compound  space group  theory  remark  enthalpy of mixing ΔH_mix from the C2/m end members GaS and AlS [meV atom⁻¹]
Al2GaS3  C2/m  DFT (LDA)  doubtful: it includes the strain energy of another functional's geometry  -6.656
Al5GaS6  Cm  TPSSh  doubtful: it includes the strain energy of another functional's geometry  -1.158